{"formula": "Br5 Ca4 Sb1", "sg": "C2/m, #12", "xc": "r2SCAN", "hole eff. mass (directional harmonic avg.) [m₀]": 0.578}
{"formula": "Br6 Pb2 Sr1", "sg": "R3̄m, #166", "case": "in the CaPb₂Br₆ lattice", "xc": "rVV10", "hole eff. mass (directional harmonic avg.) [m₀]": 0.825}